## NbWMo [I4mm]
PET-OMat-S (machine-learned potential) results
volume: 16.7 Å3/atom

## K4SbVO6 [P3]
PBE results
enthalpy of formation: -1.69 eV atom⁻¹

## Sc3InBN5 [R3m]
SevenNet-0 (machine-learned potential) results
lowest optical-branch frequency at the BZ center (negative for an imaginary mode): -782.8 cm⁻¹

## CdZn2Te3 [I-4m2]
Stillinger-Weber (force field) results
remark: without LO-TO splitting
highest optical phonon frequency at Γ: 270 cm⁻¹